Simulation summary

| compound | symmetry | system | theory | remark | result |
|---|---|---|---|---|---|
| amorphous InGaZnO4 (cooled at 270 K/ps) | - | Ga atom (bonded to 4 O; 3.14 Å from the defect) at an O vacancy (charge +2; the missing O was bonded to 1 In, 1 Ga and 1 Zn; nearest metals Zn at 1.9 Å, In at 2.2 Å, Zn at 2.5 Å, Ga at 3.1 Å and Zn at 3.4 Å) | LAK on r²SCAN geometries | such values missed their lab check; a learned potential made the glass; includes a lasting rearrangement of the glass | gallium-71 quadrupolar coupling C_Q -21.2 MHz |
| SiO$_{2}$ on the (0001) and (000-1) surfaces of 4H-SiC | - | O atom (bonded to 2 Si at 1.59 to 1.64 Å with an angle of 168°; 2.8 Å from the defect's centre; 2.6 Å into the amorphous SiO2 from the interface at the Si face (0001) of 4H-SiC) at a Si dangling bond (backed by three C) with added SH (charge 0; 0.8 Å into the amorphous SiO2 from the interface at the Si face (0001) of 4H-SiC) in a stack | HSE06 ΔSCF | atoms' shifts narrowly missed their lab check; one small model of the interface | E$_{B}$ − ⟨E$_{B}$⟩ for O 1s (average taken inside the amorphous SiO$_{2}$ without the defect) -0.93 eV |
| F/a-HfO$_{2}$ at 6.7 F atoms nm⁻² | - | F atom (bonded to Mo, and to Hf of the surface; one of 3 alike) of intact adsorbed MoF6, coverage 0.84 per nm² | r²SCAN ΔSCF on r²SCAN+rVV10 geometries | not checked against measurements; one small patch, and a learned potential made the glass; the surface is metastable, as it has a lower form; a bond of the surface opens | chemical shift ΔE$_{b}$ of the fluorine 1s binding energy relative to fluorine bonded to molybdenum in MoF$_{6}$ vapour -2.48 eV; initial-state contribution to the F 1s core-level shift relative to F bonded to Mo in gas-phase MoF$_{6}$ -1.39 eV; final-state component ΔE$_{final}$ of the F 1s shift from F bonded to Mo in MoF$_{6}$ gas -1.09 eV |
| cubic BAs | F-43m | interstitial Cr, neutral | PBEsol (partly with r²SCAN force constants) + T-matrix | not checked against measurements; from a small supercell, whose images affect the defect strongly | frequency of the lowest phonon-scattering resonance, sharp or broad, determined from scattering phase shifts 3.8 THz |
| As vacancy close to the In$_{0.5}$Ga$_{0.5}$As(110)/Al$_{2}$O$_{3}$ interface | - | 0.6 Å into the In0.5Ga0.5As from interface 1, the upper (110) face of In0.5Ga0.5As against Al2O3, at a site bonded to 1 Al + 2 Ga + 1 In | DFT-HSE06 | one site in one model; includes a wider rearrangement of the stack; not converged with the cell's size; this method missed its lab check; includes rebonding | mass-weighted distortion ΔQ (+1/-1) 31.8 amu^½ Å |
| Mg-doped GaAlAs$_{2}$ (P-4m2, 3.12% of Ga sites substituted, 3.4×10²⁰ cm⁻³) | - | ordered alloy, periodic array of neutral dopants, at the undoped r2SCAN lattice, no spin-orbit coupling | LAK on r²SCAN geometries | the same calculation in HSE06 missed its lab check | Burstein–Moss shift of the undoped host at the same hole concentration in the rigid-band approximation 0.153 eV; m$_{opt}$ (pristine host, rigid-band model, equal hole density) 0.483 m₀; unscreened ħω_p (undoped host, rigid bands, same hole concentration) 0.988 eV |
| gas-phase dissociative electron attachment e⁻ + SnH3(NHtBu) → SnH2(NHtBu)⁻ + H | - | - | CCSD(T)//ωB97X-D3(BJ) | not checked against measurements | thermochemical threshold E$_{th}$(0 K) 1.17 eV |
| zinc-blende SZn | - | vanadium replacing Zn, in its lowest form at each charge | DFT-HSE06 | not checked against measurements | algebraically smallest eigenvalue of P$_{ij}$, the elastic dipole tensor, in the 0 charge state (positive if the crystal expands) 1.4 eV; middle principal value of the elastic dipole tensor P$_{ij}$ at q = 0 (positive = expands the crystal) 1.4 eV; maximum eigenvalue of the elastic dipole tensor P$_{ij}$ for q = 0 (positive = expansive) 4.1 eV |